Compound, System, Method, Volume per cation site [Å³], C/a ratio
layered hexagonal (held flat) ZnS with Ca on 33.3% of the cation sites, "stress-free, one quasi-random Zn32Ca16S48 cell", r2SCAN+rVV10, 43.77, 1.349